Computed values

With DFT (HSE06), we obtain for CaMn2As2 [P-3m1] (start: HSE06) a HSE06 starting-point band gap for G0W0 of 1.00 eV.
With DFT (HSE06), we obtain for tetragonal Bi2NiO6 [P4_2/mnm] (start: HSE06) a HSE06 starting-point band gap for G0W0 of 0.63 eV.
Calculations on monoclinic CrP2O7 [P2_1] (start: HSE06) with DFT (HSE06) yield a HSE06 starting-point band gap for G0W0 of 2.09 eV.
With DFT (HSE06), we obtain for rock salt manganese(II) oxide [Fm-3m] (start: HSE06) a HSE06 starting-point band gap for G0W0 of 2.89 eV.